## GaInS₃ (space group Cmc2₁, orthorhombic), (010) plane strained biaxially by +1.5%
r2SCAN+D3(BJ) results
V/N: 22.7 A^3/atom

## rubidium tetrafluorozincate (Rb₂ZnF₄) (space group I4/mmm, tetragonal), keeping the Rb₂CdF₄ lattice
AM05 results
softest optical mode frequency at q = 0 (negative if unstable): -47.55 1/cm

## FeCo3Pd2 (space group P2/m), on the lattice of FeCo3Ni2
mTASK results
computed bandgap energy: 0.00 eV

## La2SeF2Cl2 (space group R-3m), +2.4% uniaxial strain along [1-100], other dimensions held
TASK results
computed smallest valence-to-conduction band gap at the same k-point: 3.867 eV

## Mn₃Al₂Hf (space group P4/mmm, tetragonal), [100]–[001] shear strain: +1.8%
MACE-MPA-0 (machine-learned potential) results
strain-induced change in total energy: 1.330 meV per atom
τ: 1.661 GPa

## cubic rhenium trioxide (space group Pm3̄m, cubic), +1.5% strain along [111], no Poisson relaxation
MACE-MPA-0 (machine-learned potential) results
strain-induced change in total energy: 2.848 meV per atom
uniaxial stress (tension positive): 4.431 GPa

## GeSb₂Se₄ (space group R3̄m, rhombohedral), under uniaxial strain of -1.5% in the [0001] direction
HSE06 results
computed bandgap energy: 0.32 eV

## SnCu₂Mg (space group Fm3̄m, cubic)
LDA results
remark: without LO-TO splitting
maximum zone-center phonon frequency (no LO-TO splitting): 241 1/cm

## Cu₂AuPd (space group R3m, rhombohedral)
AM05 results
computed bandgap energy: 0.00 eV

## PtMo₂Ti (space group F4̄3m, cubic)
LDA results
V/N: 15.0 A^3/atom

## W5Pb (space group Cmmm)
MACE-MPA-0 (machine-learned potential) results
ΔH_f: 0.58 eV/atom

## RbGeP (space group R3m, rhombohedral)
PBEsol results
orientationally averaged effective hole mass (harmonic average): 0.233 mₑ
Hill shear modulus: 25.86 GPa
Hill-averaged Young's modulus: 63.25 GPa
elastic stiffness c11: 80.82 GPa
elastic stiffness c12: 21.53 GPa